{"compound": "baddeleyite-type HfO2", "system": "aluminum–aluminum complex (Al(Hf)–Al(Hf)), net spin 0 μB at charge 0 and 1 μB at charge -1, in a metastable form at charge -1", "method": "r2SCAN", "remark": "one charge is never the lowest (negative U); from an extrapolated curve; such values missed their lab check", "relaxation energy (charge 0, from the geometry of charge -1) [eV]": 2.05, "Huang Rhys factor (charge 0, from the geometry of charge -1)": 35, "relaxation energy (charge -1, from the geometry of charge 0) [eV]": 3.88, "Huang Rhys factor (charge -1, from the geometry of charge 0)": 130}
{"compound": "InGaZnO4", "space_group": "P2/m", "system": "Al on Ga's site next to a vacancy of Ga, with its cations ordered, net spin 0 μB at charge -1 and 1 μB at charge -2, in a metastable form at charge -1", "method": "HSE06", "remark": "one charge is never the lowest (negative U); a lower electronic state was found; such values missed their lab check", "relaxation energy (charge -1, from the geometry of charge -2) [eV]": 0.49, "Huang Rhys factor (charge -1, from the geometry of charge -2)": 12, "effective phonon energy (charge -1, along the -1/-2 configuration coordinate) [meV]": 27, "relaxation energy (charge -2, from the geometry of charge -1) [eV]": 0.54, "Huang Rhys factor (charge -2, from the geometry of charge -1)": 13, "effective phonon energy (charge -2, along the -1/-2 configuration coordinate) [meV]": 29}
{"compound": "4H-CSi", "space_group": "P6_3mc", "system": "carbon–magnesium complex (C(i)–Mg(Si)), on the quasi-cubic site of Si, net spin 0 μB at charge 0 and 1 μB at charge -1", "method": "HISS", "remark": "such values missed their lab check", "relaxation energy (charge 0, from the geometry of charge -1) [eV]": 0.84, "Huang Rhys factor (charge 0, from the geometry of charge -1)": 14, "effective phonon energy (charge 0, along the 0/-1 configuration coordinate) [meV]": 55, "relaxation energy (charge -1, from the geometry of charge 0) [eV]": 0.77, "Huang Rhys factor (charge -1, from the geometry of charge 0)": 11, "effective phonon energy (charge -1, along the 0/-1 configuration coordinate) [meV]": 69}